DFT-PBEsol predicts that the neutral Co$_\text{V}$ defect in CoV$_{2}$O$_{6}$ (C2/m, #12) (supercell size: 27 atoms) has a net μ$_{spin}$ per cell of 11 Bohr magnetons and a largest atomic spin magnetic moment of 2.350 Bohr magnetons. DFT-PBEsol gives the neutral P$_\text{S}$ defect (site 2 of 3) in TiP$_{2}$S$_{6}$ (Fdd2, #43) (supercell size: 36 atoms) a net μ$_{spin}$ per cell of 0.999 Bohr magnetons and a largest atomic spin magnetic moment of 0.278 Bohr magnetons.